DFT results

1. reaction Ir(C2H4)2(Cp)* + H* → Ir(C2H4)2* + CpH* on Al/Ir-terminated IrAl(110): harmonic transition-state theory on r²SCAN+rVV10//rev-vdW-DF2 (remark: the same calculation in rev-vdW-DF2 missed its lab check on barriers; DFT didn't follow the whole path) common logarithm of the rate constant of the forward reaction in s⁻¹ per site, at 200 °C and unit coverages -0.3, common logarithm of the rate constant of the forward reaction in s⁻¹ per site, at 300 °C and unit coverages 1.5, common logarithm of the rate constant of the forward reaction in s⁻¹ per site, at 400 °C and unit coverages 2.8, log10 of the backward rate constant in site⁻¹ s⁻¹ at 300 °C and unit coverages -17.0
2. decomposition of adsorbed Mo(NH3)(CO)2 to adsorbed Mo(CO)2 and NH3 over the Mo/N-terminated (001) surface of β-Mo2N: harmonic transition-state theory on r²SCAN+rVV10//rev-vdW-DF2 (remark: the same calculation in rev-vdW-DF2 missed its lab check on barriers; the surface itself rearranges) log10 k_fwd (s⁻¹) at 200 °C -0.5, log10 k_fwd (s⁻¹) at 300 °C 2.1, log10 k_fwd (s⁻¹) at 400 °C 3.9
3. reaction Ti(N(CH3)2)2(Cp)* → Ti(N(CH3)2)(Cp)* + N(CH3)2* on Al-terminated Al3Ti(110): harmonic transition-state theory on r²SCAN+rVV10//rev-vdW-DF2 (remark: the same calculation in rev-vdW-DF2 missed its lab check on barriers; may include the slab's own magnetism) log10 k_fwd (s⁻¹) at 200 °C 8.0, log10 k_fwd (s⁻¹) at 300 °C 9.0, log10 k_fwd (s⁻¹) at 400 °C 9.6
4. the reaction SiClI2* → SiClI* + I* on Co/Si-terminated CoSi(100): harmonic transition-state theory on r²SCAN+rVV10//rev-vdW-DF2 (remark: the same calculation in rev-vdW-DF2 missed its lab check on barriers; the slab's lower magnetic state isn't used) log10 k_fwd (s⁻¹) at 200 °C 10.2, log10 k_fwd (s⁻¹) at 300 °C 10.6, log10 k_fwd (s⁻¹) at 400 °C 10.9, log10 of the backward rate constant in site⁻¹ s⁻¹ at 300 °C and unit coverages 9.0